Simulation summary

* copper disulfide (#58), (001) single crystal, transport along [100], fully diffuse surface scattering (p = 0): r²SCAN + a Boltzmann size-effect model (remark: not checked against measurements; its bulk resistivity comes from a calculation that missed its lab check) ρ(295 K) of a square wire, w = h = 5 nm 33.7 μΩ-cm, ρ(295 K) of a square wire, w = h = 10 nm 25.1 μΩ-cm, ρ(295 K) of a square wire, w = h = 20 nm 20.8 μΩ-cm
* gas-phase reaction InMe2(acac) → InMe(acac) + Me, acac: acetylacetonato: a collision-limit estimate on PBE0-D3(BJ) (remark: not checked against measurements) log10 of an upper bound on the high-pressure rate constant in s⁻¹ at 200 °C -11.1, log10 of an upper bound on the high-pressure rate constant in s⁻¹ at 300 °C -6.0, log10 of an upper bound on the high-pressure rate constant in s⁻¹ at 400 °C -2.3
* m-hafnium oxide, V_O–C_O pair, global-minimum configuration found for each charge state: HSE06 (remark: not checked against measurements) formation enthalpy change ΔH_f of the defect (q = -2, E_F = E_VBM) at -1.5% hydrostatic volumetric strain 139 meV, formation enthalpy change ΔH_f of the defect (q = -2, E_F = E_VBM) at +1.5% hydrostatic volumetric strain -105 meV, formation enthalpy change of the defect in charge state -2 with -2% equibiaxial strain in the (001) plane, Fermi energy at the valence-band edge 290 meV, formation enthalpy change of the defect in charge state -2 with +2% equibiaxial strain in the (001) plane, Fermi energy at the valence-band edge -238 meV, change in defect formation energy at -1% strain under uniaxial stress along [100], charge state -2, Fermi level at the VBM 130 meV, change in defect formation energy at +1% strain under uniaxial stress along [100], charge state -2, Fermi level at the VBM -127 meV
* the reaction Ti(N(CH3)2)2Cl2* + SiI3* → Ti(N(CH3)2)2Cl* + SiClI3* on Si-terminated C54-TiSi2(111): rev-vdW-DF2 (remark: this method missed its lab check; a lower path, on which other bonds change too, may exist; further bonds break past the saddle) energy barrier measured from the isolated adsorbed reactants 1.71 eV
* GaN:Sc (layered hexagonal, planarity enforced, 25% of cation sites, adjacent (0001) planes filled sequentially), fully relaxed Ga36Sc12N48 supercell: HSE06 on r²SCAN+rVV10 geometries (remark: not checked against measurements) total energy difference with respect to the wurtzite phase 319.2 meV per formula unit
* reaction HCl* + O* → OH* + Cl* on Al-terminated θ-CuAl2(001): RPBE//rev-vdW-DF2 (remark: not checked against measurements) energy change of the surface reaction, each species adsorbed on its own -0.69 eV
* SiMe3Cl adsorbed on fluorinated α-Al2O3(0001), with 15.3 bridging F per nm², coverage 0.73 per nm², intact: r²SCAN+rVV10 net QTAIM charge of the adsorbate 0.03 e, change in vacuum level on adsorption -0.23 eV
* oxygen vacancy with incorporated nitrogen near the interface between amorphous Al2O3 and the amorphous InGaZn4O7 beneath it, depth in a-Al2O3 = 0.4 Å, relative to interface 2: TASK (remark: one site in one model; the same calculation in HSE06 missed its lab check) (+1/-1) charge transition level above the a-InGaZn4O7 VBM 0.49 eV
* gas-phase dissociative ionization e⁻ + SiH3(nBu) → SiH3 + nBu⁺ (rearranged) + 2 e⁻: ωB97M-V//ωB97X-D3(BJ) (remark: not checked against measurements) thermodynamic threshold energy at 0 K 10.61 eV
* gaseous Si2H5, name: disilanyl radical: binary-encounter-Bethe (BEB) theory on Hartree-Fock orbitals with an ωB97M-V threshold (remark: not checked against measurements) electron-impact TICS at 10 eV 0.327 Å², electron-impact TICS at 12 eV 0.738 Å², electron-impact TICS at 15 eV 2.01 Å², electron-impact TICS at 20 eV 4.29 Å², electron-impact TICS at 30 eV 7.23 Å², electron-impact TICS at 50 eV 8.85 Å²
* the reaction Mo(cyclo[CCHCHCHCHCH])* → Mo* + cyclo[CCHCHCHCHCH]* on Si-terminated tetragonal MoSi2(112): RPBE//rev-vdW-DF2 (remark: this method puts whole depositions too far uphill) energy change of the surface reaction, each species adsorbed on its own 0.93 eV
* the reaction CH2C(O)CHC(CH2)O* → CH2C(O)CHCO* + CH2* on Ni(111): optB88-vdW//rev-vdW-DF2 (remark: the same calculation in rev-vdW-DF2 missed its lab check) forward activation barrier from the adsorbed reactant 1.02 eV
* clean Mo(110), reaction C6H17N2Si* + H2O → SiMe2(NMe2)2 + OH* at a full inhibitor layer of bis(dimethylamino)dimethylsilane (bound by SiMe2(NMe2)2 → SiC6H17N2* + ½ H2; 2.0 per nm²), 1.54 nm² periodic slab, gas held at 10 Pa: transition-state theory on r²SCAN+rVV10 (remark: this method missed its lab check on layers' densities and losses) log10 of the reaction probability at 250 °C -6.2
* surface step AlH2(N(CH3)3)* → AlH(N(CH3)3)* + H* on the Ru(0001) surface: optB88-vdW//rev-vdW-DF2 (remark: the same calculation in rev-vdW-DF2 missed its lab check) forward activation barrier from the adsorbed reactant 0.13 eV
* Hacac adsorbed on Al/Co-terminated CoAl(110), Hacac: acetylacetone (enol): detailed balance with unit sticking on r²SCAN+rVV10//rev-vdW-DF2 (remark: the same calculation in rev-vdW-DF2 missed its lab check on binding energies; the slab's lower magnetic state isn't used) log10 k_des (s⁻¹) at 200 °C 0.1, log10 k_des (s⁻¹) at 300 °C 3.5, log10 k_des (s⁻¹) at 400 °C 5.9
* an extra Li atom in amorphous Na2Si2O5, Fermi level at mid-gap: DD-PBE0 on r²SCAN geometries (remark: not checked against measurements; a learned potential made the glass) preferred charge state 1 e
* amorphous Si3N4 with 4.3 NH2 and 4.3 NH per 100 Å² of surface, reaction Ru(tmm)(CO)3 → Ru(tmm)(CO)2* + CO (Ru(tmm)(CO)3 = tricarbonyl(trimethylenemethane)ruthenium) at a full inhibitor layer of acetylacetone (enol) (bound by Hacac + NH2* → C5H7O2* + NH3; 3.4 per nm²), 1.16 nm² periodic slab, gas held at 10 Pa: transition-state theory on rev-vdW-DF2//r²SCAN+rVV10 (remark: not checked against measurements; from a constrained structure, not a true saddle; its edge-sharing tetrahedra may be unusually reactive; one patch of a glass that a learned potential made; the slab has a lower form; with estimated vibrations) log10 of the rate constant from the adsorbed state in s⁻¹ at 250 °C -48.4
* wurtzite gallium nitride (#186), V_Ga–B_Ga pair, net spin moment: 1 μB for charge -2, 0 μB for charge -3: HISS + one-dimensional multiphonon theory with HSE06 coupling (remark: from an extrapolated curve; other routes probably dominate; such values missed their lab check badly, and real capture can be far faster) hole trapping cross-section at 300 K, direct multiphonon mechanism, trap charge -3 before capture 4.5e-24 cm²
* hafnium silicate (#141), H_i–V_Hf pair, charge 0, spin 1/2, about C1 symmetry, nucleus: Hf with 8 O at 2.11 to 2.26 Å, 4.59 Å from the atom with the most spin: HSE06 (remark: this charge is never the stable one) local spin population from Voronoi analysis -0.001 electrons, d-orbital spin population in the atom's PAW sphere -0.001 electrons
* gaseous SiH(NsBu2)⁺, doublet, cation of: (di-sec-butylamido)hydridosilicon: ωB97X-D3(BJ) center-to-ligand Si-H separation 1.492 Å, r(Si-N) 1.668 Å, H–Si–N angle 116 degrees
* fcc iridium (#225), Be_Ir: PBEsol (remark: this method missed its lab check) Ω_rel -3.6 Å^3, slope of the defect formation energy versus biaxial strain in the (111) plane (tensile positive) 131 meV/%, strain coefficient of the formation energy for uniaxial stress along [100], tension positive 38 meV/%
* gas-phase reaction ScCl2(hmds) → ScCl2 + hmds, hmds: bis(trimethylsilyl)amido: ωB97M-V//PBE0-D3(BJ) (remark: not checked against measurements; unsure, as CCSD(T) disagrees) bond-breaking enthalpy at 298 K 483.6 kJ/mol, ΔG_rxn at 298 K and 1 bar 420 kJ/mol, ΔG_rxn at 500 K and 1 bar 375 kJ/mol, ΔG_rxn at 700 K and 1 bar 331 kJ/mol
* methylated amorphous SiO2 as a model for SiOCH, with 2.8 Si–CH3 nm⁻² and 1.4 OH nm⁻², MoOF4 adsorbed, simulation cell cross-section 1.45 nm²: transition-state theory on ωB97M-V//r²SCAN+rVV10 (remark: not checked against measurements; one patch of a glass that a learned potential made; the slab may have a lower form) Arrhenius parameter E_a of molecular desorption at 250 °C 0.79 eV, log10 of the rate constant for non-dissociative desorption in s⁻¹ at 150 °C 7.6, log10 of the rate constant for non-dissociative desorption in s⁻¹ at 250 °C 9.5, log10 of the rate constant for non-dissociative desorption in s⁻¹ at 350 °C 10.7, log10 of the rate constant for non-dissociative desorption in s⁻¹ at 450 °C 11.5
* gas-phase dissociative ionization e⁻ + Me2SO → CH3SO⁺ + CH3 + 2 e⁻, parent molecule: dimethyl sulfoxide: CCSD(T)//ωB97X-D3(BJ) (remark: not checked against measurements) thermodynamic threshold energy at 0 K 11.20 eV